DFT results

Crystal & Space group & System & Theory & Workfunction [eV] \\
\hline
Rh$_3$Y$_2$Ge$_5$(101) surface & Ibam, orthorhombic & Rh-terminated, with Ge beneath & r2SCAN & 4.2 \\
AlMnFe$_2$(101) surface & I4mm, tetragonal & terminated by half a plane of Mn, with Fe beneath & r2SCAN & 3.8 \\
Zn$_2$AgMg$_8$(100) surface & C2/m, monoclinic & MgZn-terminated, with Mg beneath & r2SCAN & 4.0 \\
Y$_2$C$_3$(211) surface & I-43d, cubic & Y-terminated, with C and C beneath & r2SCAN & 2.0 \\
SrAgZn & Imm2 & (101) surface, ending in half a plane of Ag over 2 Zn & r2SCAN & 3.8 \\
Y$_5$Ge$_3$O(0001) surface & P6$_3$/mcm, hexagonal & Y$_3$Ge$_3$-terminated, with Y$_2$O beneath & r2SCAN & 4.0 \\
monoclinic Nb$_6$C$_5$(131) surface & C2/m, monoclinic & Nb$_6$C$_5$-terminated, with Nb$_6$C$_5$ beneath & r2SCAN & 3.7 \\
PdSrSi$_3$(101) surface & I4mm, tetragonal & terminated by half a plane of Sr, with Si beneath & r2SCAN & 2.6 \\
PdCa$_2$Ge$_3$(10-10) surface & P6/mmm, hexagonal & terminated by 2 Ca, with PdGe beneath & r2SCAN & 2.7 \\
double perovskite OsBa$_2$NaO$_6$(110) surface & - & terminated by 2 O, with NaBa$_2$OsO$_2$ beneath & r2SCAN & 4.0 \\
GaPd$_2$U(110) surface & Pnma, orthorhombic & PdGa-terminated, with U beneath & r2SCAN & 3.9 \\
Al$_{20}$V$_2$U(100) surface & Fd-3m, cubic & terminated by 2 Al, with 4 Al (out of UAl$_4$) and 2 Al beneath & r2SCAN & 4.5 \\
Chevrel-phase Mo$_6$SnSe$_8$(01-12) surface & - & Se-terminated, with half a plane of Se and Mo beneath & r2SCAN & 5.3 \\
TiGe(001) surface & Pnma, orthorhombic & Ti-terminated, with Ge beneath & r2SCAN & 4.1 \\
InBi$_2$S$_4$(100) surface & Pbam, orthorhombic & Bi-terminated, with S, S and In beneath & r2SCAN & 3.5 \\
Al$_4$Ag$_8$La(100) surface & I4/mmm, tetragonal & Ag-terminated, with Ag and 4 Al beneath & r2SCAN & 4.5 \\
ZrNb2C2 & Immm & (001) surface, ending in C over Nb & r2SCAN & 3.8 \\
ordered Hf$_{1.5}$Zr$_{0.5}$Ga(001) surface & Fmm2, orthorhombic & terminated by 2 Hf, with Hf beneath & r2SCAN & 3.5 \\
CrV$_7$(001) surface & I4/mmm, tetragonal & terminated by 2 V, with 2 V and VCr beneath & r2SCAN & 3.9 \\
Heusler GaMnRu$_2$(100) surface & - & MnGa-terminated, with 2 Ru beneath & r2SCAN & 3.4 \\
PaC2 & I4/mmm & (110) surface, ending in PaC2 over PaC2 & r2SCAN & 2.3 \\
NiAs-type LaI(10-11) surface & - & terminated by half a plane of La, with I beneath & r2SCAN+rVV10 & 2.7 \\
Sn$_2$GaInBa$_3$(011) surface & Imm2, orthorhombic & Ba-terminated, with Sn and Ga beneath & r2SCAN & 2.4 \\
RhYB$_4$(010) surface & Pbam, orthorhombic & terminated by 2 B, with Y beneath & r2SCAN & 4.3 \\